DFT results

Formula  System  Theory  Remark  Log10 of the rate constant of desorption of the gaseous product in s⁻¹ (250 °C)
amorphous SiO2 film surface with an areal OH density of 4.1/nm²  reaction [C4H9O3P]H* + Hf(NEtMe)4 → [C4H9O3P]Hf(NEtMe)3* + HNEtMe (Hf(NEtMe)4 = tetrakis(ethylmethylamido)hafnium) at a full inhibitor layer of butylphosphonic acid (bound by BuPO3H2 + OH* → PC4H10O3* + H2O; 3.4 per nm²), 1.45 nm² cell, gas at 10 Pa  transition-state theory on optB88-vdW//r2SCAN+rVV10  not checked against measurements; a chelated product may be lower; one patch of a glass that a learned potential made; the slab has a lower form; with estimated vibrations  12.8